Simulation summary

* InAlF4 [Cc], (001) slab: r²SCAN (remark: may be polar) surface energy γ 1.65 J/m²